Calculated properties

crystal & symmetry & case & theory & remark & result \\
\hline
orthorhombic nickel monosilicide (NiSi) & Pnma, #62 & substitutional Li impurity at the Ni site (Li(Ni)) & RPBE on r2SCAN geometries & not checked against measurements & defect formation energy of dissolved Li, chemical potentials fixed by bulk Li and bulk Ni 1.60 eV \\
interstitially incorporated Fe in amorphous SiO2 & - & charge q = +2, EF − E_VBM = Eg/2, mean of the per-cell minimum-energy sites & r2SCAN+rVV10 on r2SCAN geometries & not checked against measurements; a learned potential made the glass & E_sol (ref. bulk Fe) 3.33 eV; E_sol vs. isolated Fe atom -1.56 eV \\
methyl-terminated OSG (SiCOH) with Me/Si ≈ 0.33 (Si30C10O55H30 cell) & - & one Xe atom, lowest-energy interstitial site of one cell, centre 2.72 Å from the nearest pristine host atom, shortest contact with the host Xe···H 3.14 Å & rev-vdW-DF2 on r2SCAN+rVV10 geometries & not checked against measurements; the glass is a bond-switching model & incorporation energy relative to the isolated gas species (negative if bound) -0.24 eV \\
orthorhombic molybdenum mononitride (MoN) & Pnma, #62 & substitutional Si impurity at the Mo site (Si(Mo)) & PBEsol on r2SCAN geometries & not checked against measurements; the perfect host can distort, which makes this less sure; may not be converged with the cell's size & defect formation energy of dissolved Si, chemical potentials fixed by bulk Si and bulk Mo 1.59 eV \\
orthorhombic dimolybdenum carbide (Mo2C) & Pbcn, #60 & interstitial Al (Al(i)) & optB86b-vdW on r2SCAN geometries & not checked against measurements & dissolution energy of Al, referenced to bulk Al 4.35 eV \\
La2O3 in non-crystalline form & - & one H2O molecule, lowest-energy interstitial site of one cell, centre 2.64 Å from the nearest pristine host atom, shortest contact with the host H···O 1.54 Å & r2SCAN+rVV10 & not checked against measurements; a learned potential made the glass; for the intact gas, which may also react with the glass; a structure isn't fully relaxed & incorporation energy relative to the isolated gas species (negative if bound) -1.50 eV; ΔZPE of dissolution 0.07 eV \\
interstitially incorporated Ir in amorphous Ru70Ta30 & - & initially placed in the largest voids and relaxed, averaged over sites & RPBE on r2SCAN geometries & not checked against measurements; a learned potential made the glass & E_sol (ref. bulk Ir) -0.36 eV; insertion energy at the transition state of the easiest hop, with respect to bulk Ir 1.46 eV \\
an extra Rh atom in amorphous Ru72B28 & - & relaxed from the largest voids, mean over sites & RPBE on r2SCAN geometries & not checked against measurements; a learned potential made the glass & E_sol (ref. bulk Rh) 0.75 eV \\
organosilicate glass (SiCOH) with one methyl group to each Si (modelled as Si22C22O33H66) & - & one H2 molecule, at one cell's lowest site, centred 2.39 Å from the nearest atom of the undisturbed glass, closest contact H to H 2.47 Å & r2SCAN+rVV10 & not checked against measurements; the glass is a bond-switching model & incorporation energy relative to the isolated gas species (negative if bound) -0.11 eV; ΔZPE of dissolution 0.06 eV \\
hexagonal osmium (Os) & P6_3/mmc, #194 & H–vacancy complex, H adjacent to 3 Os, relative to the vacancy-free host and H2 gas & RPBE on rescaled r2SCAN geometries & not checked against measurements & energy of solution ΔE_sol (ZPE not included) 3.25 eV; energy of solution corrected for zero-point vibrations using r2SCAN frequencies 3.30 eV \\
interstitially incorporated Sn in amorphous SiO2 & - & charge state q = 0, lowest-energy site per supercell, averaged over supercells & r2SCAN+rVV10 on r2SCAN geometries & not checked against measurements; a learned potential made the glass & E_sol (ref. bulk Sn) 2.38 eV; E_sol vs. isolated Sn atom -1.01 eV \\
interstitial metal atom, Ir, in a-SiN:H with hydrogen concentration of 20 at.% & - & charge q = +3, EF − E_VBM = Eg/2, mean of the per-cell minimum-energy sites & r2SCAN+rVV10 on r2SCAN geometries & not checked against measurements; the glass is a bond-switching model; the glass settled further in some cells & E_sol (ref. bulk Ir) 6.33 eV; E_sol vs. isolated Ir atom -1.24 eV \\
tetragonal copper dialuminide (CuAl2) & I4/mcm, #140 & substitutional Ru impurity at the Cu site (Ru(Cu)) & PBEsol on r2SCAN geometries & not checked against measurements & defect formation energy of dissolved Ru, chemical potentials fixed by bulk Ru and bulk Cu -0.74 eV \\
cubic TiRu & Pm-3m, #221 & substitutional Co impurity at the Ru site (Co(Ru)) & optB86b-vdW on r2SCAN geometries & not checked against measurements & defect formation energy of dissolved Co, chemical potentials fixed by bulk Co and bulk Ru 0.88 eV \\
interstitially incorporated Ru in amorphous Ti42C17N41 & - & initially placed in the largest voids and relaxed, averaged over sites & r2SCAN & not checked against measurements; a learned potential made the glass & E_sol (ref. bulk Ru) 0.72 eV \\
Ti2CN & I41/amd & Si on N's site, an ordered alloy & PBEsol on r2SCAN geometries & not checked against measurements & dissolution energy of Si with bulk Si and N2 as reference states 6.05 eV \\